First-principles data

C-type yttria, Y-site Hf next to interstitial O, charge -1, on the Y site with 6 O at 2.25 to 2.33 Å by r2SCAN (remark: such values missed their lab check, which had only other elements) -> initial-state ΔE_B(Y 3d) w.r.t. perfect crystal (avg. of 2 atoms at r = 2.8 Å from defect center, lower-valued of 2 site types at this r) -0.30 eV, initial-state ΔE_B(Y 3d) w.r.t. perfect crystal (one atom at r = 2.8 Å from defect center, higher-valued of 2 site types at this r) -0.21 eV, ΔE_B(Y 3d) relative to the perfect crystal (initial state, mean of 2 atoms 3.7 Å from the defect centre) -0.24 eV, initial-state chemical shift of the yttrium 3d binding energy for one atom 5.4 Å from the centre of the defect, referenced to the perfect lattice -0.41 eV